First-principles data

- hexagonal tantalum mononitride (P-62m, hexagonal), helium in an interstitial position (He_i), under 1 bar of He, if no compound forms: r2SCAN+rVV10 on rescaled r2SCAN geometries (remark: not checked against measurements) log10 of the equilibrium concentration of dissolved He in atoms per host atom at 100 °C -73.8, log10 of the equilibrium concentration of dissolved He in atoms per host atom at 400 °C -43.7, log10 of the equilibrium concentration of dissolved He in atoms per host atom at 800 °C -29.8